DFT results

compound; space group; system; method; remark; E_vac − E_CBM [eV]; experimental value
SnSi3C4(11-20) surface; P3m1; 8.1-Å-thick slab; DFT-LDA; -; 4.90; -
GaS; R3m; sheet, 4 layers; PBE+D3; doubtful; 3.73; -
indium oxide(0001) surface; P3121; 4.9-Å-thick slab; AM05; -; 5.46; In2O3 (Ia-3): electron affinity = 4.5 eV
TlBiS2; R-3m; (11-20) surface, 8.2 Å film; rSCAN; -; 3.20; -
wurtzite cadmium selenide(11-20) surface; P63mc; 10.8-Å-thick slab; DFT (PBEsol); -; 4.39; CdSe (wurtzite, P63mc): electron affinity = 4.95 eV (300 K)
rutile SnO2; P42/mnm; (110) surface, 10.2 Å film; HSE06@PBE; -; 6.53; SnO2 (P42/mnm): electron affinity = 4.45 eV
Si3C5; Cm; 2D sheet, thickness of 2 layers; DFT-LDA; doubtful; 4.50; -
Ge5STe4(010) surface; Cm; 4.1-Å-thick slab; HSE06@PBE; -; 3.80; -
SnGeSb4Te8; C2/m; 2D sheet, thickness of 2 layers; HSE06@PBE; -; 4.07; -
SnSiO4(010) surface; Cmmm; 13.0-Å-thick slab; HSE06@PBE; -; 5.55; -
Cd3ZnSe4(010) surface; Cm; 6.3-Å-thick slab; DFT (PBEsol); -; 4.02; -
TiSiC2; P3m1; (11-20) surface, 4.9 Å film; DFT (PBE); -; 3.81; -
Al3P2As(010) surface; Imm2; 17.6-Å-thick slab; HSE06@PBE; -; 4.30; -
SnSSe; P63mc; 2D sheet, layer count 1; r²SCAN+D3(BJ); doubtful; 5.38; -
WMoS4; Pmmn; 2D sheet, layer count 1; HSE06@PBE; -; 3.62; -
melilite-type La2Si3N4O3(100) surface; -; 3.9-Å-thick slab; DFT (PBE); -; 1.69; -